DFT-r2SCAN gives Fe2AlSi2 in P-3m1, trigonal a density of states within about 0.2 eV of the Fermi level of 0.855 states/eV per atom.